First-principles data

According to r²SCAN, NbV4W3 in Pmmm has a CIELAB lightness L* of 80, a redness (a*) of -1, a CIELAB b* of 1 and a CIELAB chroma C* of 1.